First-principles data

magnesium aluminum oxide spinel, Cl atom occupying an O lattice site by DFT-HSE06 (remark: a further charge may be stable; this method missed its lab check) → most positive stable charge state 1 e, lowest stable charge state 0.00 e
N-bonded H_i⁺ at the (11-20) 180° domain wall in w-AlN, armchair IDB, q = +1, 107 Å² of boundary per defect by LDA on r2SCAN+rVV10 geometries (remark: not checked against measurements; the defect partly reverses its neighbours; uncorrected for its images' field, which can attract the wall) → defect–wall interaction energy, with attraction counted as positive 0.486 eV, absolute energy difference between the two domains 0.000 eV
gas-phase electron-impact dissociative ionization CF3Br + e⁻ → F⁺ + CF2Br + 2e⁻ by ωB97M-V//ωB97X-D3(BJ) → thermochemical reaction threshold ΔE(0 K) 22.68 eV
F⁺ ejection from gaseous CF3CF=CH2 under electron impact (products: CH2CFCF2 + F⁺ + 2 e⁻), parent molecule: 2,3,3,3-tetrafluoropropene by r2SCAN-D4//ωB97X-D3(BJ) → thermochemical reaction threshold ΔE(0 K) 22.29 eV
amorphous SiO2 with 4.1 OH per nm², MoO2Br2 adsorbed, 1.45 nm² cell, gas at 10 Pa by transition-state theory on rev-vdW-DF2//r2SCAN+rVV10 (remark: not checked against measurements; one patch of a glass that a learned potential made; the slab has a lower form) → log10 of the equilibrium fractional coverage by the intact molecule at 250 °C, ignoring reactions -6.8
clean (001) face of HfO2 in the monoclinic phase, C atom (in C2H3O; bonded to O and C, and to O of the surface) of reacted acetic acid (split into C2H3O (on Hf and O) and OH (on Hf)), coverage 0.95 × 10¹⁴ cm⁻² by PBEsol ΔSCF on r2SCAN+rVV10 geometries (remark: not checked against measurements; the surface is metastable, as it has a lower form; other products may be lower; less sure, as electrons probably drifted into a level that the hole pulls down) → C 1s core-level shift (CLS) from the line of C with bonds to 2 O and to C in gas-phase AcOH -0.42 eV
BeTe (F-43m), twin lamella three spacings thick on (111), both faces together, repeated every 59 Å by DFT-r2SCAN (remark: not checked against measurements; a shift away from the gap comes only from the repetition) → theoretical BGN -0.017 eV, valence-band offset relative to the perfect crystal (positive when the edge is higher) 0.015 eV, conduction band offset relative to the perfect crystal (positive upward) 0.032 eV
elementary step *SiCl2OC(CH3)(CHC(CH3)(O)) → *acac + *SiCl2 over CoSi2(111) (Si-terminated), acac: acetylacetonate by rev-vdW-DF2 (remark: not checked against measurements) → reaction energy relative to isolated adsorbed species, without coadsorbate interactions 0.54 eV
the gas-phase protolysis MoF6 + H2O2 → Mo(OOH)F5 + HF by transition-state theory with Eckart tunneling on r2SCAN-D4//ωB97X-D3(BJ) (remark: the same calculation in ωB97M-V missed its lab check on rates) → log₁₀ of the second-order rate constant (cm³ molecule⁻¹ s⁻¹) in the infinite-pressure limit at 100 °C -19.1, log₁₀ of the second-order rate constant (cm³ molecule⁻¹ s⁻¹) in the infinite-pressure limit at 200 °C -18.1, log₁₀ of the second-order rate constant (cm³ molecule⁻¹ s⁻¹) in the infinite-pressure limit at 300 °C -17.3, log₁₀ of the second-order rate constant (cm³ molecule⁻¹ s⁻¹) in the infinite-pressure limit at 400 °C -16.8
HfI4 + AlH(CH3)2 → HfHI3 + Al(CH3)2I (gas-phase ligand exchange) by CCSD(T)//ωB97X-D3(BJ) (remark: not checked against measurements) → H(products) − H(reactants) at 298 K 33.7 kJ mol⁻¹
γ-cuprous chloride by rev-vdW-DF2 (remark: has imaginary modes) → maximum phonon frequency without LO-TO splitting 250 cm⁻¹, zero-point vibrational energy (ZPVE) 0.025 eV atom⁻¹, lattice vibrational entropy at T = 298 K per mol of formula units 88.9 J/(mol K)
amorphous In-Ga-Zn-O (In:Ga:Zn = 1:2:1), O atom (neighbours Ga at 1.80 Å (which has 3 O), Zn at 1.94 Å (4 O), In at 2.17 Å (6 O); 2.84 Å from the defect) at an O vacancy (charge +1; the missing O was bonded to 3 Ga; nearest metals Ga at 1.8 Å, Ga at 1.8 Å, Ga at 2.4 Å, Ga at 3.3 Å and Zn at 3.4 Å) by DFT-r2SCAN (remark: a learned potential made the glass; this form is never the stable one in HSE06) → s-projected atomic spin population (PAW sphere) 0.005 electrons, on-site p spin magnetisation within the PAW radius 0.068 electrons
the reaction Ti(CH3)Cl3(g) + 2 [AlI3]2(g) + 13/2 H2(g) → TiAl(s) + 3 AlCl(g) + CH4(g) + 12 HI(g) by optB88-vdW//rev-vdW-DF2 (remark: this method missed its lab check, putting depositions too far uphill) → electronic energy of reaction 16.82 eV, reaction free energy at 200 °C with each gas at 1 bar 11.76 eV, reaction free energy at 300 °C with each gas at 1 bar 10.79 eV, reaction free energy at 400 °C with each gas at 1 bar 9.85 eV
4H-silicon carbide (P63mc), Li atom occupying a C lattice site, 4H polytype, Li displaced from the quasi-cubic C site into a vacancy-interstitial-like configuration, q = -1, defect density 1e20 cm^-3, without phonon-carrier scattering by PBEsol (partly with r2SCAN force constants) + T-matrix and Boltzmann transport (remark: the same calculation in r2SCAN missed its lab check on dopants that give free carriers; the defect's scattering is probably a little low; from a small supercell, whose images affect the defect strongly) → mean phonon-defect scattering rate τ⁻¹ at 2 THz from the force-constant perturbation V_K alone 0.53 ns⁻¹, mean phonon-defect scattering rate τ⁻¹ at 3 THz from the force-constant perturbation V_K alone 3.0 ns⁻¹, mean phonon-defect scattering rate τ⁻¹ at 4 THz from the force-constant perturbation V_K alone 12 ns⁻¹, mean phonon-defect scattering rate τ⁻¹ at 6 THz from the force-constant perturbation V_K alone 170 ns⁻¹, mean phonon-defect scattering rate τ⁻¹ at 8 THz from the force-constant perturbation V_K alone 180 ns⁻¹, mean phonon-defect scattering rate τ⁻¹ at 12 THz from the force-constant perturbation V_K alone 200 ns⁻¹
amorphous indium gallium oxide (In:Ga = 1:5 in atomic ratio) with interstitial hydrogen, 180-atom supercell, sample 1, E_F at the CBM, referenced to ½H2 by HSE06 (relaxed in HSE06) (remark: a learned potential made the glass; the activation energy is too high, to judge by measurements) → sum of the lowest formation energy and the long-range migration barrier, charge +1 1.00 eV
gas-phase dissociative ionization e⁻ + Ni(CO)3(NCMe) → Ni(CO)2(NCMe)⁺ + CO + 2 e⁻, NCMe: acetonitrile by ωB97M-V//ωB97X-D3(BJ) (remark: not checked against measurements; far from the other functionals; the double hybrid and the other functionals disagree) → thermochemical reaction threshold ΔE(0 K) 7.07 eV
amorphous-phase HfSiO4, one triplet O2 molecule, static structure, most stable location in one simulation box, center-to-nearest-atom distance in undisturbed glass: 2.65 Å, shortest O···O contact: 2.74 Å by r2SCAN+rVV10 (remark: a learned potential made the glass; the search can miss sites where the gas takes an electron or reacts) → total Bader charge of the molecule -0.02 e, ratio of the molecule's spin magnetic moment to its gas-phase value 0.99, molecular bond length 1.223 Å, greatest distance moved by any atom of the glass 0.07 Å, glass strain energy 0.03 eV
near-interfacial V_O defect containing 2 added H atoms, a-HfO2 on a-In2O3, 1.0 Å from interface 1 on the amorphous HfO2 side by DFT-r2SCAN (remark: one site in one model; shallow levels aren't counted; the passivant doesn't stay bonded at the defect) → stable charge state q for any E_F in the a-In2O3 gap 4 e
gas-phase reaction SeMe(hmds) → SeMe + hmds, hmds: bis(trimethylsilyl)amido by a collision-limit estimate on CCSD(T)//PBE0-D3(BJ) (remark: not checked against measurements) → log10 of the upper-bound first-order rate constant (s⁻¹) in the high-pressure limit at 200 °C -9.4, log10 of the upper-bound first-order rate constant (s⁻¹) in the high-pressure limit at 300 °C -4.3, log10 of the upper-bound first-order rate constant (s⁻¹) in the high-pressure limit at 400 °C -0.7
O2* → 2 O* on C2H5-precovered Ru(0001) (5.9 C2H5/nm²), simulation cell of 1.02 nm² in the surface plane by harmonic transition-state theory on optB88-vdW//rev-vdW-DF2 (remark: the same calculation in rev-vdW-DF2 missed its lab check on clean surfaces' barriers; an adsorbed state may be short-lived; no saddle was found on the path) → lg(k_fwd/s⁻¹) at 200 °C 12.8, lg(k_fwd/s⁻¹) at 300 °C 12.9, lg(k_fwd/s⁻¹) at 400 °C 13.0
HCl/Re(0001), clean surface, coverage 0.95 × 10¹⁴ cm⁻², molecular state by r2SCAN+rVV10 (remark: this method missed its lab check; at best metastable, as a reacted form is lower in r2SCAN+rVV10) → adsorption energy E_ads (negative = exothermic) -0.41 eV
CH2NH2(a) → CH2NH(a) + H(a) on the Mo(110) facet by rev-vdW-DF2 → N–H distance in the transition state, breaking bond 1.33 Å, modulus of the imaginary harmonic frequency of the transition structure on a rigid slab 1290 cm⁻¹, Bader charge on the adsorbate in the transition state (net) -0.63 e, ZPVE correction to the forward barrier height -0.17 eV
InGaZnO4 in a low-density amorphous state at 5.53 g/cm³, Ga atom (bonded to 4 O at 1.82 to 1.87 Å) (the 3rd highest in coupling of 3 such), sample 1, generated by quenching, no defect introduced by HSE06 on r2SCAN geometries (remark: such values missed their lab check; a learned potential made the glass) → ⁷¹Ga QCC (C_Q) 13.2 MHz
gas-phase ion-pair formation e⁻ + HfBr(NMe2)3 → Hf(NMe2)3⁺ + Br⁻ + e⁻ by PBE0-D3(BJ)//ωB97X-D3(BJ) (remark: not checked against measurements) → thermochemical reaction threshold ΔE(0 K) 6.96 eV
IrY3 (Pnma), r²SCAN geometry, c < a < b setting by r2SCAN + SOC → ⟨v_F⟩ 1.33 ×10⁵ m/s
amorphous In-Ga-Zn oxide (In:Ga:Zn = 2:1:1), O atom (bonded to 2 In and 1 Zn; 3.35 Å from the defect) at an O vacancy (charge 0; the missing O was bonded to 1 In, 1 Ga and 1 Zn; nearest metals Ga at 1.5 Å, In at 1.9 Å, Zn at 2.5 Å, Ga at 3.4 Å and Zn at 3.5 Å) by DFT-r2SCAN (remark: not checked against measurements; a learned potential made the glass; with the core hole its sign may differ) → O 1s XPS binding energy shift (initial-state approximation) referenced to the mean of all O sites in the defect-free film -0.37 eV, initial-state O 1s core-level binding energy shift relative to the same atom in the defect-free structure -0.26 eV
the gas-phase reaction Ga(tBu)3 → Ga(tBu)2 + tBu by CCSD(T)//PBE0-D3(BJ) (remark: not checked against measurements) → enthalpy of bond dissociation at 298 K 260.7 kJ mol⁻¹
C at the coincidence interface of Mo(110) with bcc Ta(110), one solute atom per 0.63 nm², matched at 9:8 surface cells, rotated by 19.5°, Ta strained by 1.1% and 1.1% by RPBE (remark: the same calculation in r2SCAN missed its lab check; an idealized interface, with no sites tried inside the Ta; an atom of the conductor has entered the other material) → effect of solute on work of separation, per solute atom, Rice-Wang (positive = cohesion-enhancing, negative = embrittling), Ta-side fracture surface carrying the solute -1.40 eV
removal of one oxygen atom from an isolated Re(O)H molecule to leave ReH by PBE0-D3(BJ)//ωB97X-D3(BJ) (remark: not checked against measurements; includes a large, rough spin-orbit shift; a ground state's spin is unsure) → BDE at 0 K 6.32 eV
C6H6 adsorbed on Si-terminated tetragonal WSi2(112), simulation cell of 1.24 nm² in the surface plane by r2SCAN+rVV10//rev-vdW-DF2 (remark: not checked against measurements) → mean energy of adsorption per adsorbed species at 0.8 nm⁻² (more negative = stronger binding, zero = unbound) -1.11 eV, mean energy of adsorption per adsorbed species at 1.6 nm⁻² (more negative = stronger binding, zero = unbound) -0.99 eV
a 4-atom Pt cluster on bare cubic TaN(100), distorted, lowest form found, unreacted with the surface by DFT-PBEsol (remark: the same calculation in r2SCAN+rVV10 missed its lab check; rests on an intact structure that is metastable against reacting with the surface; a soft, vacancy-free slab, unlike the real crystal) → binding energy per atom relative to isolated adatoms (positive = bound) 0.60 eV, energy cost of splitting off one atom as an isolated adatom 0.76 eV, excess energy per atom relative to the bulk metal 0.66 eV, fragmentation energy into adsorbed clusters of 2 and 2 atoms 1.19 eV
wurtzite ZnO (P63mc), interstitial As, with the pure elements as reservoirs by DFT-HSE06 (remark: a lower state may be missing; not checked against measurements) → defect formation energy E^f for a mid-gap Fermi level 2.94 eV, q minimizing the formation energy E_f(q) at E_F = E_g/2 above the VBM 3 e, E_f(q = +3, E_F = E_VBM) -0.88 eV, E_f(q = +1, E_F = E_VBM) 3.04 eV, E_f(q = 0, E_F = E_VBM) 5.19 eV